Computed values

Within DD-PBE0 on HSE06 geometries, Te on Si's site next to a vacancy of Si in diamond cubic Si (space group Fd-3m) (charge +1, spin 1/2, about Cs symmetry, nucleus: Si with 4 Si at 2.36 Å, 3.81 Å from the atom with the most spin) (remark: the isotropic part lacks core polarization) is found to have an isotropic ²⁹Si hyperfine coupling a of -22.0 MHz and an axial ²⁹Si hyperfine coupling b (A∥ = a + 2b) of -4.70 MHz.